Task: estimate the HSE result for SrSb2Se4 (Fdd2, orthorhombic).
Answer: calculated largest energy gap near the Fermi level 1.830 eV and calculated E_gap (HOMO-LUMO) 1.830 eV

Q: What does HSE give for Cd5ZnSe3Te3 (P3m1, trigonal)?
A: The calculated largest energy gap near the Fermi level is 1.104 eV and the calculated E_gap (HOMO-LUMO) is 1.104 eV.

Task: estimate the DD-r2SCANH result for grossite CA2.
Answer: calculated largest energy gap near the Fermi level 8.006 eV and calculated E_gap (HOMO-LUMO) 8.006 eV

Task: estimate the HSE result for neutral antisite Pd on the Br sublattice (Pd_Br) in K5PdO2Br (P4/mmm, tetragonal) (36-atom supercell).
Answer: calculated largest energy gap near the Fermi level 1.266 eV, calculated E_gap (HOMO-LUMO) 0.000 eV, cell spin magnetic moment 1 Bohr magnetons and maximum spin magnetic moment on a single atom 0.128 Bohr magnetons

Q: What does r2SCAN+D3(BJ)-ATM give for neutral antisite Ti on the Na sublattice (Ti_Na) in Na2Ti6O13 (sodium hexatitanate) (C2/m, monoclinic) (42-atom supercell)?
A: The calculated largest energy gap near the Fermi level is 2.728 eV and the calculated E_gap (HOMO-LUMO) is 0.000 eV.
Measurements on undoped Na2Ti6O13 (C2/m) find a band gap of 3.5 eV (powder).

Q: What does HSE give for a neutral O vacancy (Vac_O) (site 8 of 8) in HfTi2VO8 (Cm, monoclinic) (36-atom supercell)?
A: The calculated largest energy gap near the Fermi level is 2.021 eV, the calculated E_gap (HOMO-LUMO) is 2.021 eV, the cell spin magnetic moment is 5 Bohr magnetons and the maximum spin magnetic moment on a single atom is 1.513 Bohr magnetons.

Task: estimate the HSE result for a P-on-Se substitution (P_Se) (site 2 of 3) in ordered Sn0.5Ge0.5Se0.5Te0.5 (P3m1, trigonal) (sublattice concentration 1/9).
Answer: calculated largest energy gap near the Fermi level 0.536 eV and calculated E_gap (HOMO-LUMO) 0.000 eV

Q: What does HSE give for neutral antisite Ba on the La sublattice (Ba_La) in BaLaNO (R3m, rhombohedral) (28-atom supercell)?
A: The calculated largest energy gap near the Fermi level is 1.607 eV, the calculated E_gap (HOMO-LUMO) is 0.069 eV, the cell spin magnetic moment is 1 Bohr magnetons and the maximum spin magnetic moment on a single atom is 0.232 Bohr magnetons.